Calculated properties

compound	space group	method	result
ZrTiCr$_{4}$ intermetallic	#216	r2SCAN meta-GGA	mean Bader atomic volume of zirconium 14.8 Å³; mean Bader atomic volume of titanium 11.7 Å³; mean Bader atomic volume of chromium 15.9 Å³
Na$_{2}$YbMoO$_{4}$(PO$_{4}$)	#73	r2SCAN meta-GGA	mean Bader atomic volume of sodium 9.8 Å³; mean Bader atomic volume of ytterbium 11.5 Å³; mean Bader atomic volume of molybdenum 11.2 Å³; mean Bader atomic volume of phosphorus 2.7 Å³; mean Bader atomic volume of oxygen 17.1 Å³
Ti$_{2}$ReZn intermetallic	#123	r2SCAN meta-GGA	mean Bader atomic volume of titanium 10.2 Å³; mean Bader atomic volume of rhenium 22.4 Å³; mean Bader atomic volume of zinc 18.1 Å³
MgPd$_{2}$Cu intermetallic	#139	r2SCAN meta-GGA	mean Bader atomic volume of magnesium 5.2 Å³; mean Bader atomic volume of palladium 19.7 Å³; mean Bader atomic volume of copper 12.3 Å³
C8H15ClN4O3	P-1	r²SCAN+rVV10	mean Bader atomic volume of carbon 8.9 Å³; mean Bader atomic volume of hydrogen 4.0 Å³; mean Bader atomic volume of oxygen 17.9 Å³; mean Bader atomic volume of nitrogen 13.5 Å³; mean Bader atomic volume of chlorine 33.7 Å³
niobium nickel aluminum nitride Nb$_{3}$NiAl$_{2}$N	#227	r2SCAN meta-GGA	mean Bader atomic volume of niobium 15.1 Å³; mean Bader atomic volume of nickel 20.8 Å³; mean Bader atomic volume of aluminum 10.2 Å³; mean Bader atomic volume of nitrogen 9.8 Å³
yttrium gallium telluride Y$_{4}$GaTe$_{3}$	#65	r²SCAN+rVV10	mean Bader atomic volume of yttrium 17.2 Å³; mean Bader atomic volume of gallium 36.3 Å³; mean Bader atomic volume of tellurium 40.8 Å³
Y2Ni9Ga	Cmmm	r2SCAN meta-GGA	mean Bader atomic volume of yttrium 14.2 Å³; mean Bader atomic volume of nickel 13.3 Å³; mean Bader atomic volume of gallium 14.1 Å³
barium nickel rhodium arsenide BaNiRhAs$_{2}$	#119	r2SCAN meta-GGA	mean Bader atomic volume of barium 26.4 Å³; mean Bader atomic volume of nickel 13.6 Å³; mean Bader atomic volume of rhodium 18.8 Å³; mean Bader atomic volume of arsenic 23.0 Å³
ScMgZn$_{17}$ intermetallic	#160	r2SCAN meta-GGA	mean Bader atomic volume of scandium 12.9 Å³; mean Bader atomic volume of magnesium 7.2 Å³; mean Bader atomic volume of zinc 15.7 Å³
K$_{3}$HF$_{2}$	#71	r2SCAN meta-GGA	mean Bader atomic volume of potassium 20.9 Å³; mean Bader atomic volume of hydrogen 18.6 Å³; mean Bader atomic volume of fluorine 18.6 Å³
PdCuAu6	P4/mmm	r2SCAN meta-GGA	mean Bader atomic volume of palladium 15.3 Å³; mean Bader atomic volume of copper 11.4 Å³; mean Bader atomic volume of gold 17.5 Å³
NaPuO(PO4)	C2/c	r²SCAN+U	mean Bader atomic volume of sodium 9.7 Å³; mean Bader atomic volume of plutonium 16.5 Å³; mean Bader atomic volume of phosphorus 2.9 Å³; mean Bader atomic volume of oxygen 17.4 Å³
Mg2Pd4Au3	C2/m	r2SCAN meta-GGA	mean Bader atomic volume of magnesium 5.5 Å³; mean Bader atomic volume of palladium 18.2 Å³; mean Bader atomic volume of gold 20.3 Å³
Zr$_{3}$Zn$_{2}$Al intermetallic	#123	r2SCAN meta-GGA	mean Bader atomic volume of zirconium 17.1 Å³; mean Bader atomic volume of zinc 19.7 Å³; mean Bader atomic volume of aluminum 20.9 Å³
CsUO$_{3}$F	#11	r2SCAN meta-GGA	mean Bader atomic volume of cesium 34.4 Å³; mean Bader atomic volume of uranium 15.1 Å³; mean Bader atomic volume of oxygen 15.9 Å³; mean Bader atomic volume of fluorine 16.9 Å³
lithium chromium vanadium oxide Li$_{2}$CrV$_{3}$O$_{8}$	#15	r²SCAN+U	mean Bader atomic volume of lithium 3.1 Å³; mean Bader atomic volume of chromium 7.7 Å³; mean Bader atomic volume of vanadium 7.1 Å³; mean Bader atomic volume of oxygen 13.2 Å³
Li$_{2}$AgSbSe$_{4}$	#82	r²SCAN+rVV10	mean Bader atomic volume of lithium 3.8 Å³; mean Bader atomic volume of silver 23.8 Å³; mean Bader atomic volume of antimony 22.7 Å³; mean Bader atomic volume of selenium 37.8 Å³
Au5Ge	C2	r2SCAN meta-GGA	mean Bader atomic volume of gold 18.1 Å³; mean Bader atomic volume of germanium 15.0 Å³
barium yttrium silver telluride BaYAgTe$_{3}$	#63	r²SCAN+rVV10	mean Bader atomic volume of silver 22.1 Å³; mean Bader atomic volume of barium 28.3 Å³; mean Bader atomic volume of yttrium 16.5 Å³; mean Bader atomic volume of tellurium 41.8 Å³
titanium iridium oxide Ti$_{3}$IrO	#63	r2SCAN meta-GGA	mean Bader atomic volume of titanium 10.4 Å³; mean Bader atomic volume of iridium 25.7 Å³; mean Bader atomic volume of oxygen 10.1 Å³
RuPS	#4	r2SCAN meta-GGA	mean Bader atomic volume of ruthenium 14.0 Å³; mean Bader atomic volume of phosphorus 14.8 Å³; mean Bader atomic volume of sulfur 16.5 Å³
MgZr$_{2}$Ti intermetallic	#123	r2SCAN meta-GGA	mean Bader atomic volume of magnesium 11.4 Å³; mean Bader atomic volume of zirconium 29.5 Å³; mean Bader atomic volume of titanium 16.2 Å³
CaPd4Sb2	P42/mnm	r2SCAN meta-GGA	mean Bader atomic volume of calcium 14.2 Å³; mean Bader atomic volume of palladium 18.9 Å³; mean Bader atomic volume of antimony 23.4 Å³